DFT results

crystal & symmetry & method & result \\
\hline
Hf2Zn2Al & Cmmm & r²SCAN & bulk modulus 122 GPa \\
Au3Sn2Sb & C2/c & r²SCAN & colour CIELAB (L*) 83; colour CIELAB (a*) 1; colour CIELAB (b*) 8; colour CIELAB (C*) 8 \\
CrNi3Sb4 & P-3m1 & r²SCAN & resistivity times mean free path along worst axis 21.0 ×10⁻¹⁶ Ω m²; spin polarisation of current 32 % \\
HgCdCl4 & C2/m & r²SCAN+rVV10 & electrons per atom (filled shells, Hg 5d) 10; band centre from the valence band top (filled shells, Hg 5d) -5.09 eV; electrons per atom (filled shells, Cd 4d) 10; band centre from the valence band top (filled shells, Cd 4d) -6.72 eV; electrons per atom (filled shells, Cl 3p) 5.6; band centre from the valence band top (filled shells, Cl 3p) -1.70 eV \\
Ir2Zn2B & P4/mbm & r²SCAN & formation energy -0.31 eV/atom \\
ScHf2Ni4Ge2Si2 & Immm & r²SCAN & mean Bader basin volume (Sc) 11.0 Å³; mean Bader basin volume (Hf) 13.0 Å³; mean Bader basin volume (Ni) 13.1 Å³; mean Bader basin volume (Ge) 20.0 Å³; mean Bader basin volume (Si) 14.1 Å³ \\
CaLaPtCu & F-43m & r²SCAN & nearest neighbours (Ca–Cu) 3.09 Å; nearest neighbours (Ca–Pt) 3.09 Å; nearest neighbours (La–Pt) 3.09 Å \\
Y2ScRh3 & P4/mmm & r²SCAN & interband ε2 (3 eV) 7.9; interband ε2 (5 eV) 10 \\